We ran vdW-DF-C09 on Cd3Sn5O8 (space group Fmm2) and found that its energy of formation is -1.2 eV per atom.

We ran r²SCAN+D3(BJ) on CsCuF2 (cesium copper fluoride) (space group R-3m) (remark: doubtful: it includes the strain energy of another functional's geometry) and found that its energy of formation is -1.8 eV per atom.

We ran RPBE on Au3P (gold(I) phosphide) (space group P-3m1) (remark: doubtful: it includes the strain energy of another functional's geometry) and found that its energy of formation is 0.3 eV per atom.

We ran rSCAN on Sn3SiO8 (space group Cmmm) (Pmmm order with 50% unlike pairs) (remark: doubtful: it includes the strain energy of another functional's geometry) and found that its energy of formation is -2.0 eV per atom.

We ran DFT-r2SCAN on Zr4C3Si (space group P63/mmc) and found that its energy of formation is -1.0 eV per atom.

When CoNiC2 (cobalt nickel carbide) (space group Amm2) is calculated with MACE-MPA-0 (machine-learned potential), the energy of formation is 0.6 eV per atom.

When TaMoTe4 (tantalum molybdenum telluride) (space group P2/m) is calculated with DFT-PBE (remark: doubtful: it includes the strain energy of another functional's geometry), the energy of formation is -0.2 eV per atom.

We ran PET-OMat-S (machine-learned potential) on ordered Ta0.5Nb0.5Sb (space group Imm2) and found that its energy of formation is 0.0 eV per atom.

When β-zirconium monosilicide is calculated with DFT-r2SCAN, the energy of formation is -1.0 eV per atom. When ZrSi (phase not stated) is measured, the formation enthalpy is -155 kJ/mol (298 K).

We ran rev-vdW-DF2 on Ge2InSbTe5 (space group P-3m1) (P-3m1 ordering, 33% unlike pairs) and found that its energy of formation is -0.1 eV per atom.

When Mg3S2Se (space group I-4m2) is calculated with PBE+D3(BJ) (remark: doubtful: it includes the strain energy of another functional's geometry), the energy of formation is -1.4 eV per atom.

We ran SevenNet-l3i5 (machine-learned potential) on Ti2NiSi6 (titanium nickel silicide) (space group Immm) (remark: doubtful: it relaxed to a cell whose proportions differ from the given one's by over 8%) and found that its energy of formation is -0.3 eV per atom.

We ran DFT (LDA) on Ni3Si5Bi (space group P3m1) (remark: doubtful: it includes the strain energy of another functional's geometry) and found that its energy of formation is -0.3 eV per atom.

When ordered MoS0.5Se1.5 (space group P-3m1) is calculated with SevenNet-l3i5 (machine-learned potential) (remark: doubtful: it includes the strain energy of another functional's geometry), the energy of formation is -0.7 eV per atom.

We ran DFT-PBEsol on Li4Na2HgPb intermetallic (space group P4/mmm) and found that its energy of formation is -0.2 eV per atom.

We ran PET-OMAD-S (machine-learned potential) on PNbC2 (space group P6_3mc) (remark: doubtful: it includes the strain energy of another functional's geometry) and found that its energy of formation is 0.3 eV per atom.

We ran PET-MAD-S 1.6 (machine-learned potential) on HfC (hafnium monocarbide) (space group R3m) and found that its energy of formation is -0.5 eV per atom. As measured, HfC (Fm-3m) has a formation enthalpy of -52.3 kcal/mol (298 K).

When SiC (space group R3m) is calculated with DFT-r2SCAN (remark: doubtful: it includes the strain energy of another functional's geometry), the energy of formation is 0.5 eV per atom. In the lab, SiC (cubic, beta, F-43m) shows a formation enthalpy of -65.3 kJ/mol, or -0.338 eV/atom (298.15 K).

When Bi3Sb3Te4Se2 (space group P3m1) is calculated with PBE+D3(BJ), the energy of formation is -0.2 eV per atom.

When Pd6GeSi5 (space group P4mm) is calculated with AM05 (remark: doubtful: it includes the strain energy of another functional's geometry), the energy of formation is -0.6 eV per atom.

We ran PBE+D3 on Ga2NP (space group P3m1) (remark: doubtful: it includes the strain energy of another functional's geometry) and found that its energy of formation is -0.2 eV per atom.

We ran DFT-r2SCAN on Ge3Sn (space group R3m) and found that its energy of formation is 0.1 eV per atom.

We ran DFT-PBEsol on TiNiSi4 (titanium nickel silicide) (space group F222) and found that its energy of formation is -0.3 eV per atom.

We ran DFT-PBEsol on MnPtAgSn intermetallic (space group F-43m) and found that its energy of formation is -0.1 eV per atom.